Q: What does DFT (r2SCAN) give for Pd1 Zn8 (No. 139)?
A: The volume is 13.9 Å³/atom.

Q: What does DFT (r2SCAN) give for Pd5 Pt1 Sr8 (No. 82)?
A: The volume is 29.1 Å³/atom.

Task: estimate the r2SCAN+rVV10 result for Ag2 Cl8 Cu1 Pu1 (No. 2).
Answer: volume 23.9 Å³/atom

Task: estimate the DFT (r2SCAN) result for Ba3 In2 Rh4 (No. 12).
Answer: volume 26.1 Å³/atom

Task: estimate the DFT (r2SCAN) result for Ac1 Ag4 Ba1 (No. 191).
Answer: volume 28.6 Å³/atom

Task: estimate the DFT (r2SCAN) result for Gd16Ir4In4O (F-43m).
Answer: volume 25.9 Å³/atom

Task: estimate the DFT (r2SCAN) result for B2 Ba1 La1 Pd8 (No. 191).
Answer: volume 16.9 Å³/atom

Q: What does DFT (r2SCAN) give for Ga5 Pt2 Sc5 (No. 12)?
A: The volume is 18.4 Å³/atom.

Q: What does DFT (r2SCAN) give for Al1 C1 Cr1 V1 (No. 160)?
A: The volume is 11.6 Å³/atom.

Task: estimate the r2SCAN+rVV10 result for K2HoErTe4 (P2/m).
Answer: volume 34.4 Å³/atom

Q: What does DFT (r2SCAN) give for Ca5 Cu1 (No. 123)?
A: The volume is 35.5 Å³/atom.

Task: estimate the DFT (r2SCAN) result for Ti2Ir5ZnB2 (P4/mbm).
Answer: volume 12.8 Å³/atom

Q: What does DFT (r2SCAN) give for Cr1 Ir2 Ni1 (No. 47)?
A: The volume is 12.9 Å³/atom.

Q: What does DFT (r2SCAN) give for TaVW14 (Cmmm)?
A: The volume is 15.8 Å³/atom.

Q: What does r2SCAN+rVV10 give for K1 Pu1 Se2 (No. 166)?
A: The volume is 30.0 Å³/atom.

Task: estimate the r2SCAN+rVV10 result for Bi1 Cl2 I1 (No. 12).
Answer: volume 35.2 Å³/atom